Simulation summary

Mn substituting for Si at the coincidence interface of C54 TiSi2(001) with Si-terminated 3C-SiC(111), substituting on the most compressed Si site, one solute atom per 0.59 nm², matched at 3:7 surface cells, rotated by 10.7°, SiC strained by 1.6% and 1%, with a the shortest axis and c the longest; r²SCAN (remark: not checked against measurements; an idealized interface, with no sites tried inside the SiC); segregation energy relative to a substitutional site in bulk TiSi2 (negative = favorable segregation) -1.25 eV
clean TiN(100) surface, reaction Ru(tmm)(CO)3 → Ru(tmm)(CO)2* + CO* (Ru(tmm)(CO)3 = tricarbonyl(trimethylenemethane)ruthenium) at a full inhibitor layer of hexanethiol (bound by HexSH → C6H13S* + ½ H2; 5.6 per nm²), less one molecule per cell,, surface cell area 1.78 nm²; rev-vdW-DF2//r²SCAN+rVV10 (remark: not checked against measurements; a higher saddle may lie on the way; from a constrained structure, not a true saddle; its electronic state is in doubt); activation barrier from the adsorbed state 2.63 eV
hexagonal silicon carbide (space group P63mc), I3 (T2) fault on the (0001) plane, image separation of 50 Å; r²SCAN (remark: not checked against measurements; a shift away from the gap comes only from the repetition); calculated narrowing of the energy gap Eg -0.006 eV; ΔE_VBM (E_VBM minus that of the perfect crystal) 0.036 eV; conduction band minimum relative to that of the pristine bulk 0.042 eV
initially bare Mo(100), after adsorbing 10.1 Cl per nm², removal of one surface atom as Mo(g), 0.79 nm² cell; r²SCAN+rVV10 (remark: not checked against measurements; an upper bound; r2SCAN+rVV10's magnetism here may be an artefact); ΔE_removal at the most favorable site found, with any ligands drawn from the surface 6.61 eV
CH3CHCH(ads) on Si-terminated WSi2(112), tetragonal phase; rev-vdW-DF2; smallest bond length between C of the adsorbate and Si of the surface 1.86 Å; C–H bond distance in the adsorbate 1.10 Å; longest C–C bond in the adsorbed species 1.49 Å
unsupported slab model of β-Ga2O3(001) built from 6 cation layers of the C2/m crystal, Miller indices referred to a 12.2 × 3.0 × 5.8 Å cell, 2×1 surface cell, 4 H2O adsorbed per 37 Å² cell on each surface; one-shot HSE06 on r²SCAN+rVV10 orbitals and geometries (remark: not checked against measurements; some molecules are loosely bound and turn easily; sensitive to the arrangement of H; the k-mesh can miss a band edge); mean IE of the two faces 8.18 eV; Eea averaged over the two sides 3.77 eV; calculated energy gap (counting any surface states) 4.41 eV
RuCp2 adsorbed on bare rutile SnO2(110), molecular adsorption, coverage 0.78 nm⁻²; RPBE-D3//r²SCAN+rVV10 (remark: not checked against measurements; depends on the slab's thickness); E_ads (negative for stable adsorption) -0.95 eV
Hf-doped wurtzite ZnO with Hf on 2.08% of cation sites and charge-compensating vacancies on 2.08% of cation sites, cell and ions relaxed to zero stress, one Zn46HfO48 SQS cell, single ferroelectric domain; r²SCAN (remark: not checked against measurements); elastic stiffness constant C11 197 GPa; elastic stiffness constant C12 122 GPa; elastic stiffness constant C13 102 GPa; elastic stiffness constant C33 188 GPa; elastic stiffness constant C44 37 GPa
chlorinated monoclinic HfO2(-111), with 2.3 terminal Cl and 6.9 bridging Cl per nm²; r²SCAN ΔSCF on r²SCAN+rVV10 geometries (remark: its lab check passed, but had no case like this; its calibration, in a metal, may not carry over); interior Hf 4f7/2 XPS peak position (ca. 6 Å deep) on a vacuum-referenced binding-energy scale calibrated with one measured line 23.14 eV
β1-NiZn (space group P4/mmm); rev-vdW-DF2; phonon cutoff frequency ν_max, excluding LO–TO splitting 266 cm^-1; E_ZPE 0.032 eV per atom; molar vibrational entropy at 298 K (per mole of formula units) 63.2 J/(mol K)
CH2CHC adsorbed on Al-terminated θ-CuAl2(001); RPBE//rev-vdW-DF2 (remark: the same calculation in rev-vdW-DF2 missed its lab check); energy of formation from CH4(g) and H2(g) 3.81 eV
bare Ru(0001), (cyclopentadienyl)tris(dimethylamido)hafnium adsorbed on a full inhibitor layer of aniline (bound by aniline → C6H6N* + ½ H2; 1.9 per nm²), less one molecule per cell,, 1.57 nm² cell; transition-state theory on rev-vdW-DF2//r²SCAN+rVV10 (remark: not checked against measurements; with estimated vibrations); Arrhenius activation energy of molecular desorption at 250 °C 1.94 eV; log10 k_des (k_des in s⁻¹) for desorption of the intact molecule at 150 °C 0.8; log10 k_des (k_des in s⁻¹) for desorption of the intact molecule at 250 °C 5.2; log10 k_des (k_des in s⁻¹) for desorption of the intact molecule at 350 °C 8.2
low-cristobalite SiO2(101) carrying 4.9 single silanol (≡Si–OH) sites per nm², etch step (*O)2SiF2 + CH2F2(g) → (*O)SiF3 + *OCH2F (CH2F2 breaking the Si-O back bond; once the site has reacted with 1 HF), cell area 1.63 nm²; r²SCAN+rVV10; calculated energy gap Eg of the thin slab with its surface states prior to the reaction 6.61 eV; calculated Eg of the thin slab at the TS, surface states included 2.49 eV; calculated HOMO–LUMO gap of the thin slab with the reaction products adsorbed, including surface states 6.51 eV
W-site-doped 2H-WS2 (P63/mmc) with an atomic ratio Nb/(W + Nb) of 2% (3.7×10²⁰ cm⁻³), non-SOC calculation, bulk layered phase, ordered array of charge-neutral dopants, undoped lattice constants from r2SCAN+rVV10; TASK on r²SCAN+rVV10 geometries (remark: the same calculation in HSE06 missed its lab check); calculated Δ(EC − EV) of the pristine host with the same density p of jellium-compensated holes 0.003 eV; optical effective mass for the same hole doping modelled by a uniform neutralising background instead of dopants 0.686 m0; unscreened plasma energy of the pristine host with as many holes and a uniform compensating background charge 0.859 eV
Ca + Hf system (two neutral atoms in free space), lowest-energy state found, zero impact parameter, as a function of c.m. collision energy; scalar-relativistic PBE0 (remark: not checked against measurements); internuclear separation at closest approach for E = 300 eV 0.838 Å; internuclear separation at closest approach for E = 1000 eV 0.605 Å; internuclear separation at closest approach for E = 3000 eV 0.4312 Å
amorphous 1:1:4 indium-gallium-zinc oxide, O atom (bonded to 1 Ga and 2 Zn at 1.82 to 1.98 Å), pristine, quenched model 1; r²SCAN with semicore states (remark: such values missed their lab check; a learned potential made the glass; the sign means little, as η is near 1); oxygen-17 quadrupolar coupling C_Q 4.71 MHz
reaction Ti(CH3CH(CH2)CH3)F3* + H* → TiF3* + CH3CH(CH3)CH3* on Al-terminated γ-TiAl(110); RPBE//rev-vdW-DF2 (remark: a much lower path may exist); energy barrier measured from the isolated adsorbed reactants 1.05 eV
low-density a-InGaZnO4 (ρ = 4.75 g/cm³), O atom (bonded to 2 In and 1 Ga; 3.64 Å from the defect) at an O vacancy (charge +2; the missing O was bonded to 1 In and 1 Ga; nearest metals In at 2.4 Å, Ga at 2.5 Å, In at 3.0 Å, Ga at 3.3 Å and Zn at 3.3 Å); HSE06 on r²SCAN geometries (remark: such values missed their lab check; a learned potential made the glass; includes a lasting rearrangement of the glass); oxygen-17 quadrupolar coupling C_Q 5.62 MHz
elementary step SiHF3* + * → SiF3* + H* on Ir(211); r²SCAN+rVV10//rev-vdW-DF2 (remark: the same calculation in rev-vdW-DF2 missed its lab check; it probably has a faster way to split; DFT didn't follow the whole path); transition-state energy relative to the adsorbed reactant 0.52 eV; TS energy vs. gas-phase reactant 0.13 eV
the reaction Ti(C2H4)F3* → TiF3* + C2H4* on Al-terminated Al3Ti(110); r²SCAN+rVV10//rev-vdW-DF2 (remark: the same calculation in rev-vdW-DF2 missed its lab check); transition-state energy relative to the adsorbed reactant 0.96 eV
Nd-substituted anatase TiO2 with 2 Nd on the Ti sublattice and 1 vacancy on the O sublattice per 8 f.u., lowest-energy configuration found, relaxed to zero stress, space group P1, parent anatase axes with a ≤ b, single domain at 0 K and constant strain; PBEsol (remark: the same calculation in r2SCAN+rVV10 missed its lab check; the anatase cell is probably only metastable; the anatase cell is partly reconstructed); lowest principal static k-value 14.4; intermediate principal value of the static permittivity tensor 16.8; largest eigenvalue of the static dielectric tensor 25.2
the gas-phase dissociation BCl2(OH)⁻ → BCl2 + OH⁻; ωB97M-V//ωB97X-D3(BJ) (remark: not checked against measurements; the ion is at best metastable); energy of dissociation at 0 K 4.31 eV
V2GaC MAX phase; r²SCAN (remark: not checked against measurements); SF,open/SF,total 96 %; relative Fermi surface area of closed electron-like pockets 4 %
gas-phase dissociation GeF4(NCMe) → GeF4 + MeCN, NCMe: acetonitrile; ωB97M-V//ωB97X-D3(BJ) (remark: not checked against measurements); ΔE_diss(0 K) 0.33 eV